Simulation summary

TM predicts that MgGeN2 (R-3m) (-0.5% uniaxial strain along [1-100]) has a total energy per atom referenced to zero strain of -0.981 meV/atom and a uniaxial stress σ (positive in tension) of -2.518 GPa.
MACE-MPA-0 (machine-learned potential) gives ZnSrSi (P-6m2) (on the lattice of LaZnSi) an elastic constant C44 of 33.16 GPa, a ν_VRH of 0.248, a polycrystalline P-wave velocity of 5.011 km s⁻¹, a vt (polycrystal) of 2.901 km s⁻¹ and a Debye temperature from elastic constants of 339.3 K.
PET-OMAD-S (machine-learned potential) predicts that ZnBeGe2N4 (I-4) has a volume of 10.2 Å³ per atom.
LDA gives GaScN2 (P-3m1) an electron band mass of 0.24 m_e.
HSE06 predicts that Cr5B3 (I4/mcm) (+1.5% biaxial strain in the (001) plane, other dimensions held) has a computed VBM–CBM gap of 0.00 eV. Measurements on unstrained Cr5B3 (I4/mcm) find a band gap of 0 eV (metallic, no gap).
HSE06 gives PbSn4 (P-3m1) a density of electronic states g(E) within roughly 0.2 eV on either side of the Fermi level of 0.481 states/eV per atom.
HSE06+D3 predicts that SbS2 (C2/m) has a volume of 26.0 Å³ per atom.
PBEsol predicts that VScSb (I4/mmm) has an elastic constant C33 of 202.3 GPa, an elastic constant C44 of 53.00 GPa, a ν_VRH of 0.284, a polycrystalline P-wave velocity of 5.408 km s⁻¹, a vt (polycrystal) of 2.968 km s⁻¹ and a Debye temperature from elastic constants of 369.9 K.
LDA (VWN) gives YInPo2 (R-3m) a density of electronic states g(E) within roughly 0.2 eV on either side of the Fermi level of 0.129 states/eV per atom.
r²SCAN gives Al6Mn2LuLa (Fm-3m) (remark: without LO-TO splitting) a maximum zone-center phonon frequency (no LO-TO splitting) of 519 1/cm.
PBEsol gives CuCs5O2Te (P4/mmm) a lowest ω_opt(Γ) (< 0 if imaginary) of 33.03 1/cm.
HSE06 predicts that SnHfCd2Cu4S8 (Amm2) (+1.6% uniaxial strain along [100], other dimensions held) has a computed minimum vertical band gap of 1.630 eV, a total energy per atom referenced to zero strain of 1.515 meV/atom and a uniaxial stress σ (positive in tension) of 1.703 GPa.